First-principles data

compound, symmetry, method, formation enthalpy [eV atom⁻¹], measured
Mg1 Sn1 Te2, #156, r2SCAN+rVV10, -0.59, -
Ag1 I1 Sn4 Te4, #156, r2SCAN+rVV10, -0.26, -
Cl1 I3 Zr2, #8, DFT (r2SCAN), -1.23, -
Pb2SbTe, P4/nmm, DFT (r2SCAN), -0.20, -
Li6BeO4, P63mc, DFT (r2SCAN), -2.15, -
I5 In1 Pb1, #82, r2SCAN+rVV10, -0.61, -
Li3 Ni1 Si1, #160, DFT (PBEsol), -0.32, -
K2 O3 Sb1 Tl1, #8, DFT (r2SCAN), -1.40, -
Cs1 Pb3 Pt3, #166, DFT (r2SCAN), -0.07, -
O3 W1, #146, DFT (r2SCAN), -2.28, "O3 W1 (monoclinic, P21/c): formation enthalpy -842.7 kJ/mol (298 K)"
LiMgHfH5, R3m, DFT (r2SCAN), -0.37, -
Ag3 Bi2 Cs1 Rb2, #160, DFT (r2SCAN), -0.32, -
half-Heusler LuPtSb, F-43m, r2SCAN+rVV10, -1.30, -
Ge2 O6 Ti1, #65, DFT (r2SCAN), -2.31, -
Hg2Sb3I, C2/c, r2SCAN+rVV10, -0.12, -
Hg1 O5 Te2, #2, r2SCAN+rVV10, -0.92, -
I2 La2 Te1, #166, r2SCAN+D4, -1.75, -
LaAlGe, I41md, DFT (r2SCAN), -0.80, -
Ag1 Sb1 Sn2 Te4, #65, r2SCAN+rVV10, -0.18, -
Cl3 K1 Sc1, #194, r2SCAN+rVV10, -2.27, -
Hf5 Te4, #87, r2SCAN+rVV10, -0.74, -
HgBeCl3, P-1, r2SCAN+rVV10, -1.29, -
CsHI2Cl2, C2/m, vdW-DF-cx, -0.91, -
Ca1 Ir2 P2 Th1, #164, DFT (r2SCAN), -1.20, -